First-principles data

PBEsol predicts that Re3S4Te4Zr in R3m has an average volume per atom of 22.4 Å^3/atom. SevenNet-l3i5 (machine-learned potential) gives PbRh2S6 in P-31m (remark: doubtful: it relaxed to a cell whose proportions differ from the given one's by over 8%) an average volume per atom of 20.2 Å^3/atom. HISS gives Au3Cu7 in C2/m an average volume per atom of 13.7 Å^3/atom. r²SCAN predicts that Au4MgScZn2 in R3m (R3m order with 50% unlike pairs) has an average volume per atom of 17.1 Å^3/atom.